First-principles data

At the r²SCAN+rVV10 level, SiMe3(OEt) adsorbed on Si(100)-(2×1), with one Cl on each dimer atom (molecularly adsorbed at 0.85 per nm²) shows a net Bader charge on the adsorbate of 0.01 e and a vacuum level shift on adsorption of -0.23 eV.